Calculations on C7H6N2 (P2_1) (at 1.5 GPa) with r²SCAN+D3(BJ) (remark: doubtful) yield a hole effective mass (harmonic mean over directions) of 4.988 m_0.
With DFT (PBEsol), we obtain for YIn2AlN4 (C2/m) a hole effective mass (harmonic mean over directions) of 0.446 m_0.
Calculations on MgCd3SSe3 (P3m1) (under biaxial strain of -4.5% in the (0001) plane, other dimensions fixed) with DFT (PBEsol) yield a hole effective mass (harmonic mean over directions) of 0.293 m_0, an elastic strain energy of 45.84 meV per atom and a mean in-plane stress σ∥ (positive = tensile) of -6.481 GPa.
Calculations on AsN9 (R-3) with r²SCAN+rVV10 yield a hole effective mass (harmonic mean over directions) of 3.201 m_0.
Calculations on BaBiSbO6 (P312) (lattice fixed to that of BaBiAsO6) with mTASK yield a hole effective mass (harmonic mean over directions) of 2.572 m_0.
Calculations on ZnWN2 (P63/mmc) with TASK yield a hole effective mass (harmonic mean over directions) of 0.607 m_0.
With DFT (PBEsol), we obtain for Ga2AlB2As5 (Cm) ((010)-plane biaxial strain: -1%) (remark: doubtful: the gap is so narrow that the bands may be inverted) a hole effective mass (harmonic mean over directions) of 0.325 m_0.
Calculations on NiO (R-3m) (ε_[1-100] = +1.5%, uniaxial) with r2SCAN meta-GGA (remark: doubtful) yield a hole effective mass (harmonic mean over directions) of 1.082 m_0. Measurements on unstrained NiO (rocksalt, Fm-3m) find a hole mass of 6 m_e.
Calculations on SnSi5 (P2/c) with OFR2 yield a hole effective mass (harmonic mean over directions) of 0.191 m_0.
With r2SCAN meta-GGA, we obtain for NaLiMgZrSe4 (P2/m) a hole effective mass (harmonic mean over directions) of 0.498 m_0.
Calculations on Pb2CdZnSe4 (P3m1) with DFT (PBEsol) yield a hole effective mass (harmonic mean over directions) of 0.626 m_0.
Calculations on AgHS (Aem2) with r²SCAN+D3(BJ) yield a hole effective mass (harmonic mean over directions) of 0.531 m_0.
With PBEsol+D3, we obtain for CuAlTe2 (I-42d) (-2.25% strain along [001], no Poisson relaxation) a hole effective mass (harmonic mean over directions) of 0.257 m_0.
With r²SCAN+rVV10, we obtain for K2TaNbO6 (Imm2) (remark: doubtful) a hole effective mass (harmonic mean over directions) of 1.502 m_0.
With r²SCAN+D3(BJ), we obtain for SnAu2F8 (P-1) (remark: doubtful) a hole effective mass (harmonic mean over directions) of 5.688 m_0.
Calculations on Cd5ZnS3Se3 (P3m1) ((10-10)-plane biaxial strain: -0.75%) with AM05 yield a hole effective mass (harmonic mean over directions) of 0.290 m_0.